first transition state for Al–As bond cleavage in AlCl2(H2O)-AsH2 (AlAs cluster model) by HF in water, 3 further explicit waters, etchant at 1 mol/L, direct path with no adduct; at this point: H transfer / B3LYP-D4/C-PCM / Al–As distance to the leaving group 2.572 Å / unsigned wavenumber of the imaginary mode 806 cm^-1
first transition state for cleavage of the Al–As bond in the AlAs cluster model AlCl2(H2O)-AsH2 by OH⁻ in aqueous solution, 3 further explicit waters, etchant at 1 mol/L, hydrolysis; at this point: Al-As breaks / B3LYP-D4/C-PCM / Al–As distance to the leaving group 3.364 Å / unsigned wavenumber of the imaginary mode 122 cm^-1